First-principles data

| Compound | Case | Method | Indium-115 quadrupole coupling constant eQV_zz/h [MHz] | EFG asymmetry parameter η | Voronoi atomic spin population ρ [electrons] | PAW-sphere s spin population of the atom [electrons] | p-projected spin magnetization within the atom's PAW sphere [electrons] | N_d↑ − N_d↓ in the atom's PAW sphere [electrons] |
|---|---|---|---|---|---|---|---|---|
| cubic In2O3 | Zr–Mg complex (Zr_In–Mg_In), charge +1, spin 1/2, on the In site with 6 O at a mean 2.18 Å and the In site with 6 O at a mean 2.19 Å, about C1 symmetry, nucleus: In with 6 O at 2.12 to 2.32 Å, 4.82 Å from the atom with the most spin | DFT-HSE06 | -93.3 | 0.76 | 0.000 | -0.002 | -0.001 | 0.002 |